formula & space group & theory & computed band-gap energy [eV] \\
\hline
Mo3N2Cl11 & Pca21 & HSE & 1.47 \\
Cs3Pb2Br9 & P-3m1 & HSE & 0.00 \\
IrPTe & Pmn21 & HSE & 0.95 \\
Lu3TaO7 & Cmcm & HSE & 4.97 \\
AgAl3(BO3)4 & R32 & HSE & 0.26 \\
ordered BaAgSb0.5As0.5 & P-6m2 & HSE & 0.45 \\
Fr2ThO3 & C2/m & HSE & 3.73 \\
Na2CrHf2S6 & C2/m & HSE & 1.41 \\
Ni2AuIn & I-4m2 & HSE & 0.00 \\
Na4ZnCr3O8 & R-3m & HSE & 0.60 \\
B3N3H12 & Pbcm & HSE & 7.30 \\
Cs2KCdF6 & Fm-3m & HSE & 0.26 \\
Ti5GaAs2 & I4/mcm & r²SCAN & 0.00 \\
C14H13NO4 & Pc & HSE & 3.69 \\
KNaLaTaO5 & P4/nmm & HSE & 5.15 \\
CdBeSe2 & I-42d & HSE & 2.77 \\